r²SCAN run on Cs3BaAsI2 (space group P-6m2, #187) finished: atomic volume = 53 Å3/atom
r2SCAN+rVV10 run on RbW3Te3 (space group P6_3/m, #176), spin polarisation off finished: atomic volume = 28 Å3/atom
PBE run on Ba2LaSbO6 (space group C2/m, #12) finished: atomic volume = 17 Å3/atom
r²SCAN run on HoAu2Si2 (space group I4/mmm, #139) finished: atomic volume = 18 Å3/atom
r²SCAN run on sodium zirconate (space group C2/m, #12) finished: atomic volume = 12 Å3/atom
r2SCAN+rVV10 run on K3TcNCl4 (space group P4/mmm, #123) finished: atomic volume = 22 Å3/atom